At the transition-state theory on rev-vdW-DF2//r²SCAN+rVV10 level, tetrakis(tert-butoxo)hafnium adsorbed on a full inhibitor layer of trimethoxy(propyl)silane (bound by Si(nPr)(OMe)3 + H* → SiC5H13O2* + CH4O; 2.5 per nm²), less one molecule per cell, on amorphous HfO₂ with 6.7 OH/nm² (surface cell area 1.19 nm²) (remark: not checked against measurements; crowded by its periodic images; one patch of a glass that a learned potential made; with estimated vibrations) shows an Arrhenius desorption activation energy of the intact molecule at 250 °C of 0.91 eV, a 150 °C rate constant for desorption as the intact molecule, as log10(k/s⁻¹) of 10.0 and a 250 °C rate constant for desorption as the intact molecule, as log10(k/s⁻¹) of 12.1. According to transition-state theory on rev-vdW-DF2//r²SCAN+rVV10, H2 adsorbed on a full inhibitor layer of methanesulfonic acid (bound by MeSO3H + OH* → CH3SO3* + H2O; 0.7 per nm²) on amorphous SiO₂ with a methylated surface, used as a model of SiOCH, having 2.8 Si-CH₃ and 1.4 OH per square nanometer (surface cell area 1.45 nm²) (remark: r2SCAN+rVV10 missed its lab check on layers' densities and losses; one patch of a glass that a learned potential made; the slab may have a lower form) has an Arrhenius desorption activation energy of the intact molecule at 250 °C of 0.01 eV, a 150 °C rate constant for desorption as the intact molecule, as log10(k/s⁻¹) of 11.9, a 250 °C rate constant for desorption as the intact molecule, as log10(k/s⁻¹) of 11.9, a 350 °C rate constant for desorption as the intact molecule, as log10(k/s⁻¹) of 11.9 and a 450 °C rate constant for desorption as the intact molecule, as log10(k/s⁻¹) of 11.9. At the transition-state theory on r²SCAN+rVV10 level, bis(cyclopentadienyl)ruthenium adsorbed on β-Si₃N₄(0001) with 6.0 OH/nm² and 6.0 NH/nm² (surface cell area 1.50 nm²) (remark: not checked against measurements; the slab has a lower form) shows an Arrhenius desorption activation energy of the intact molecule at 250 °C of 0.56 eV, a log10 of the pre-exponential for desorption of the adsorbed molecule without reaction, in s⁻¹, at 250 °C of 16.7, a 150 °C rate constant for desorption as the intact molecule, as log10(k/s⁻¹) of 10.1, a 250 °C rate constant for desorption as the intact molecule, as log10(k/s⁻¹) of 11.3, a 350 °C rate constant for desorption as the intact molecule, as log10(k/s⁻¹) of 12.2 and a 450 °C rate constant for desorption as the intact molecule, as log10(k/s⁻¹) of 12.8. At the transition-state theory on rev-vdW-DF2//r²SCAN+rVV10 level, acetic acid adsorbed on amorphous Al2O3 with 7.2 OH per nm² (1.11 nm² cell) (remark: not checked against measurements; includes a surface proton's move; one patch of a glass that a learned potential made; the slab has a lower form) shows an Arrhenius desorption activation energy of the intact molecule at 250 °C of 1.26 eV, a 150 °C rate constant for desorption as the intact molecule, as log10(k/s⁻¹) of 3.3, a 250 °C rate constant for desorption as the intact molecule, as log10(k/s⁻¹) of 6.2, a 350 °C rate constant for desorption as the intact molecule, as log10(k/s⁻¹) of 8.1 and a 450 °C rate constant for desorption as the intact molecule, as log10(k/s⁻¹) of 9.5.